Simulation summary

Crystal  Symmetry  System  Functional  Remark  Principal ¹⁴N hyperfine value (smallest in size) [MHz]  Principal ¹⁴N hyperfine value (middle in size) [MHz]  Principal ¹⁴N hyperfine value (largest in size) [MHz]  Core-polarization part of the isotropic ¹⁴N hyperfine coupling [MHz]
aluminum nitride (AlN)  -  zirconium–germanium defect pair (Zr(Al)–Ge(Al)), charge -1, spin 1/2, about Cs symmetry, nucleus: N with 3 Al at 1.88 to 1.90 Å and 1 Ge at 1.98 Å, 4.09 Å from the atom with the most spin, mean of 2 alike  DFT-HSE06  -  8.92  9.12  12.3  -0.75
BN  No. 216  iron-on-boron substitution, charge 0, spin 5/2, about Td symmetry, nucleus: N with 3 B at 1.53 Å and 1 Fe at 1.81 Å, 1.81 Å from the atom with the most spin, mean of 4 alike  DFT-HSE06  -  0.37  0.37  5.62  -1.92
gallium nitride (GaN)  -  fluorine–manganese defect pair (F(i)–Mn(Ga)), charge +2, spin 1/2, about Cs symmetry, nucleus: N with 1 Mn at 1.56 Å and 1 Ga at 2.03 Å, 1.56 Å from the atom with the most spin  DFT-HSE06  may be spin-contaminated  -2.40  -6.71  -67.8  30.6
β-Si3N4  P63/m  Bi on Si's site, charge -2, spin 1/2, about Cs symmetry, nucleus: N with 3 Si at 1.73 to 1.77 Å, 3.06 Å from the atom with the most spin, mean of 2 alike  DFT-HSE06  -  5.04  5.06  8.67  -1.03